Simulation summary

compound & symmetry & system & method & remark & result \\
\hline
CuAl2 & I4/mcm & Mn_Cu + H_i defect complex, θ phase structure, 96-site supercell, 1.60 Å apart, sharing 3 host neighbours, H beside 3 Al & r²SCAN & - & minimum H-Al distance 1.83 Å \\
H in the Σ = 5 (210) symmetric tilt boundary of fcc Al, tilt axis [001] & - & interstitial, 5.61 solute atoms per nm² & r²SCAN & the solute changed the boundary's structure & minimum H-Al distance 1.80 Å; dilation normal to the GB plane relative to the clean GB 0.25 Å \\